DFT results

InAlO3 (C2/m, monoclinic) by PBE -> avg. NN distance at the Al site (6 neighbors) 1.979 Å
ordered Al0.5In0.5N (C2/m, monoclinic) by PBEsol -> avg. NN distance at the Al site (6 neighbors) 2.134 Å